Compound & Symmetry & Method & Result \\
\hline
tetragonal Hf4CN & I41md & PBEsol & lowest optical phonon at the zone centre (negative if imaginary) 43.49 cm⁻¹ \\
SiGe5 & P21/m & MACE-MPA-0 (machine-learned potential) & lowest optical phonon at the zone centre (negative if imaginary) 67.44 cm⁻¹ \\
tetragonal Co3Ni5 & P4/mmm & PBEsol & lowest optical phonon at the zone centre (negative if imaginary) 92.64 cm⁻¹ \\
monoclinic C2H9N11O8 & C2/c & rVV10 & lowest optical phonon at the zone centre (negative if imaginary) -26.64 cm⁻¹ \\
ZrAuCuIn & F-43m & PET-OMat-S (machine-learned potential) & lowest optical phonon at the zone centre (negative if imaginary) 102.1 cm⁻¹ \\
HfNiSi3 & P2/m & PBEsol & lowest optical phonon at the zone centre (negative if imaginary) 61.13 cm⁻¹ \\
cubic Cs2CeCl6 & Fm-3m & PBEsol & lowest optical phonon at the zone centre (negative if imaginary) 25.54 cm⁻¹; mean electronic relative permittivity 3.167; long-wavelength refractive index (mean over directions) 1.780; birefringence (extraordinary less ordinary index) 0.000 \\
tetragonal Au8Ag & I4/mmm & EAM (force field) & lowest optical phonon at the zone centre (negative if imaginary) 63.49 cm⁻¹ \\
monoclinic Ru2Hf2C3 & C2/m & PET-OMat-S (machine-learned potential) & lowest optical phonon at the zone centre (negative if imaginary) 126.7 cm⁻¹ \\
tetragonal CaAg2SnTe4 & I-42m & PET-OMAD-S (machine-learned potential) & lowest optical phonon at the zone centre (negative if imaginary) 20.79 cm⁻¹ \\
Hg3Zn2STe4 & R3m & Stillinger-Weber (force field) & lowest optical phonon at the zone centre (negative if imaginary) 24.48 cm⁻¹ \\
orthorhombic Zr2IrSi2 & Immm & PET-OMat-S (machine-learned potential) & lowest optical phonon at the zone centre (negative if imaginary) 118.1 cm⁻¹ \\